DFT results

r2SCAN+rVV10 run on a shorted capacitor of wurtzite GaN (0001) between SrO-ended SrNbO3(001) electrodes, 8 cation planes thick, cubic perovskite SrNbO3 strained to fit the film, abrupt single-domain model, at the interface that the polarization points toward (remark: not checked against measurements; an electrode reconstructed) finished: density of atomic contacts across the interface between film-side Ga and electrode-side Sr = 10.1 per nm², minimum d(Ga–Sr) across the interface (film Ga, electrode Sr) = 3.31 angstrom, average Ga–Sr contact length (Ga in the film, Sr in the electrode) = 3.42 angstrom